Computed values

formula  space group  method  volume [Å³ per atom]
AgZnAsO4  I-4, tetragonal  r2SCAN  14.6